Simulation summary

PBEsol ΔSCF on r2SCAN+rVV10 geometries gives an F atom (bonded to Cl; F-Cl 1.65 Å) of intact adsorbed ClF3 on amorphous HfO2 with 6.7 F per nm² (coverage 0.84 per nm²) (remark: not checked against measurements; one small patch, and a learned potential made the glass; the surface is metastable, as it has a lower form; partly dissociated, with a bond stretched by over 18%; at best metastable, as a reacted form is lower; less sure, as electrons probably drifted into a level that the hole pulls down) a core-level F 1s binding-energy shift (relative to F bonded to Cl in gaseous ClF3, 1.71 Å from its heavy neighbour) of -1.04 eV.